Computed values

Task: estimate the r²SCAN result for AsNb2Ni [P21/m].
Answer: r2SCAN resistivity of a square wire of width 8 nm at room temperature, including any spin-orbit correction 54.2 μΩ-cm, electron Drude lifetime τ_D at room temperature from r2SCAN, with spin–orbit correction if any 9.3 fs, phonon-limited resistivity at 77 K from the Ziman formula (r2SCAN, including any spin-orbit correction) 7.80 μΩ-cm, plasma energy ħω_p calculated with r2SCAN, including any SOC shift 3.19 eV, d ln ρ_e-ph/dT at room temperature (r2SCAN, SOC-corrected where applicable) 0.364 % per K and ratio of the resistivity along the least conductive direction to that along the most conductive 1.93

Task: estimate the r²SCAN result for Sc3AlB4 [Pmmm].
Answer: r2SCAN resistivity of a square wire of width 8 nm at room temperature, including any spin-orbit correction 20.3 μΩ-cm, electron Drude lifetime τ_D at room temperature from r2SCAN, with spin–orbit correction if any 19.7 fs, phonon-limited resistivity at 77 K from the Ziman formula (r2SCAN, including any spin-orbit correction) 0.70 μΩ-cm, plasma energy ħω_p calculated with r2SCAN, including any SOC shift 3.94 eV, phonon-limited (1/ρ)(dρ/dT) at room temperature 0.502 % per K and maximum-to-minimum directional resistivity ratio from r2SCAN with any spin-orbit coupling correction 2.00

Task: estimate the r²SCAN result for N4Y3Zr [Cmmm].
Answer: r2SCAN resistivity of a square wire of width 8 nm at room temperature, including any spin-orbit correction 34.1 μΩ-cm, electron mean free time in the Drude model at room temperature 12.9 fs, phonon-limited resistivity at 77 K from the Ziman formula (r2SCAN, including any spin-orbit correction) 0.97 μΩ-cm, intraband plasma energy at the r2SCAN level 4.80 eV, d ln ρ_e-ph/dT at room temperature (r2SCAN, SOC-corrected where applicable) 0.468 % per K and maximum-to-minimum directional resistivity ratio from r2SCAN with any spin-orbit coupling correction 1.03

Task: estimate the r²SCAN result for P5Y6 [C2/m].
Answer: r2SCAN resistivity of a square wire of width 8 nm at room temperature, including any spin-orbit correction 59.5 μΩ-cm, electron Drude lifetime τ_D at room temperature from r2SCAN, with spin–orbit correction if any 31.8 fs, phonon-limited resistivity at 77 K from the Ziman formula (r2SCAN, including any spin-orbit correction) 2.57 μΩ-cm, intraband plasma energy at the r2SCAN level 2.56 eV, d ln ρ_e-ph/dT at room temperature (r2SCAN, SOC-corrected where applicable) 0.390 % per K and maximum-to-minimum directional resistivity ratio from r2SCAN with any spin-orbit coupling correction 1.20

Task: estimate the r²SCAN result for V6Mo [R-3].
Answer: r2SCAN resistivity of a square wire of width 8 nm at room temperature, including any spin-orbit correction 38.5 μΩ-cm, electron mean free time in the Drude model at room temperature 4.41 fs, phonon-limited resistivity at 77 K from the Ziman formula (r2SCAN, including any spin-orbit correction) 3.91 μΩ-cm, intraband plasma energy at the r2SCAN level 5.89 eV, d ln ρ_e-ph/dT at room temperature (r2SCAN, SOC-corrected where applicable) 0.377 % per K and maximum-to-minimum directional resistivity ratio from r2SCAN with any spin-orbit coupling correction 1.06

Q: What does r²SCAN give for InN2Y3 [P63/mmc]?
A: The r2SCAN resistivity of a square wire of width 8 nm at room temperature, including any spin-orbit correction is 35.9 μΩ-cm, the electron Drude lifetime τ_D at room temperature from r2SCAN, with spin–orbit correction if any is 9.2 fs, the phonon-limited resistivity at 77 K from the Ziman formula (r2SCAN, including any spin-orbit correction) is 6.90 μΩ-cm, the plasma energy ħω_p calculated with r2SCAN, including any SOC shift is 3.89 eV, the phonon-limited (1/ρ)(dρ/dT) at room temperature is 0.360 % per K and the maximum-to-minimum directional resistivity ratio from r2SCAN with any spin-orbit coupling correction is 16.02.

Task: estimate the r²SCAN result for LiRh3Zr2 [P-3m1].
Answer: r2SCAN resistivity of a square wire of width 8 nm at room temperature, including any spin-orbit correction 31.6 μΩ-cm, electron Drude lifetime τ_D at room temperature from r2SCAN, with spin–orbit correction if any 26.1 fs, phonon-limited resistivity at 77 K from the Ziman formula (r2SCAN, including any spin-orbit correction) 1.79 μΩ-cm, plasma energy ħω_p calculated with r2SCAN, including any SOC shift 4.24 eV, d ln ρ_e-ph/dT at room temperature (r2SCAN, SOC-corrected where applicable) 0.358 % per K and ratio of the resistivity along the least conductive direction to that along the most conductive 1.03

Q: What does r²SCAN give for NSiZr3 [Cmcm]?
A: The r2SCAN resistivity of a square wire of width 8 nm at room temperature, including any spin-orbit correction is 26.7 μΩ-cm, the electron Drude lifetime τ_D at room temperature from r2SCAN, with spin–orbit correction if any is 13.8 fs, the phonon-limited resistivity at 77 K from the Ziman formula (r2SCAN, including any spin-orbit correction) is 3.17 μΩ-cm, the intraband plasma energy at the r2SCAN level is 3.32 eV, the d ln ρ_e-ph/dT at room temperature (r2SCAN, SOC-corrected where applicable) is 0.406 % per K and the maximum-to-minimum directional resistivity ratio from r2SCAN with any spin-orbit coupling correction is 3.73.

Q: What does r²SCAN give for Sc4N3 [R-3m]?
A: The r2SCAN resistivity of a square wire of width 8 nm at room temperature, including any spin-orbit correction is 34.7 μΩ-cm, the electron Drude lifetime τ_D at room temperature from r2SCAN, with spin–orbit correction if any is 25.7 fs, the phonon-limited resistivity at 77 K from the Ziman formula (r2SCAN, including any spin-orbit correction) is 0.90 μΩ-cm, the intraband plasma energy at the r2SCAN level is 2.87 eV, the d ln ρ_e-ph/dT at room temperature (r2SCAN, SOC-corrected where applicable) is 0.491 % per K and the maximum-to-minimum directional resistivity ratio from r2SCAN with any spin-orbit coupling correction is 6.18.